[DFT-LDA] HfCoNiSi3 in No. 160, pressure: 8 GPa: DOS within ~0.2 eV of E_F = 0.348 states/eV per atom
[DFT (PBEsol)] NbTa2 in No. 227: DOS within ~0.2 eV of E_F = 1.219 states/eV per atom, Hill shear modulus = 54.15 GPa, Young's modulus (Voigt–Reuss–Hill average) = 148.8 GPa, elastic constant C11 = 268.0 GPa, elastic constant C12 = 159.9 GPa, elastic constant C44 = 54.23 GPa
[optB86b-vdW] ordered TiSb0.5P0.5 in No. 194, fixed Zr2SbP cell: DOS within ~0.2 eV of E_F = 0.535 states/eV per atom
[DFT (PBEsol)] Mg6RhIn2 in No. 189: DOS within ~0.2 eV of E_F = 0.338 states/eV per atom, Hill shear modulus = 30.40 GPa, Young's modulus (Voigt–Reuss–Hill average) = 76.25 GPa, elastic constant C11 = 101.5 GPa, elastic constant C12 = 31.35 GPa, elastic constant C13 = 29.99 GPa
[r²SCAN+rVV10] TaW3Rh2 in No. 65: DOS within ~0.2 eV of E_F = 0.534 states/eV per atom
[vdW-DF3-opt2] PdIn in P213: DOS within ~0.2 eV of E_F = 0.287 states/eV per atom
[HSE06 hybrid DFT] MoRhP in No. 189: DOS within ~0.2 eV of E_F = 0.209 states/eV per atom
[DFT-LDA] Ag7Sn in No. 225, +1.5% (111) biaxial strain: DOS within ~0.2 eV of E_F = 0.252 states/eV per atom, total energy per atom referenced to zero strain = 4.903 meV per atom, mean in-plane normal stress in the tension-positive convention = 3.020 GPa